First-principles data

## Au2RuO5 (C2/m)
DFT-r2SCAN results
volume: 14.5 Å³/atom

## Ba2AsO4F (C2/m)
DFT-r2SCAN results
volume: 16.7 Å³/atom

## LaLi6As3 (R3m)
DFT-r2SCAN results
net magnetic moment: 0.00 μB/atom

## Nb2NiN4 (C2/m)
DFT-r2SCAN results
density: 5.45 g/cm³
energy above competing phases: 144 meV/atom
cohesive energy: 5.91 eV/atom